r²SCAN+rVV10 predicts that a bilayer of GaSe-type GaInSe2 (Se-In-Ga-Se from the bottom) on GaSe-type GaInSe2 (Se-Ga-In-Se from the bottom) sliding from AbbA BaaB to AbbA CbbC stacking (sites lettered from the bottom, anions in capitals) (remark: not checked against measurements; rough, as the fitted sliding curve is poor; the shear stress is rough) has a peak interlayer shear stress (out of AbbA BaaB stacking) of 269 MPa.
rev-vdW-DF2 gives a parallel bilayer of PtS2 along the sliding pathway from AbC/AbC to AbC/BcA stacking (sites lettered from the bottom, anions in capitals) (remark: not checked against measurements) a peak shear stress τ_max, sliding from the AbC AbC stacking of 1201 MPa.